Simulation summary

formula  symmetry  system  method  work function [eV]
Ti₂Si  No. 140  (201) slab  DFT (PBEsol)  3.76